DFT results

An In atom (bonded to 5 O at 2.06 to 2.27 Å) in amorphous InGaZnO4 of low density (5.24 g/cm³) (defect-free, quenched sample 8) was studied in LAK on r2SCAN geometries (remark: such values missed their lab check, which had only other elements; a learned potential made the glass), where its quadrupole coupling C_Q of ¹¹⁵In equals -187 MHz.